| formula | symmetry | case | functional | average volume per atom [Å³/atom] |
|---|---|---|---|---|
| TiMoSTe3 | P3m1 | - | rev-vdW-DF2 | 24.5 |
| Sr2TiSnO6 (strontium titanium tin oxide) | I4/m, tetragonal | +1% strain applied along the [110] axis | vdW-DF-C09 | 12.7 |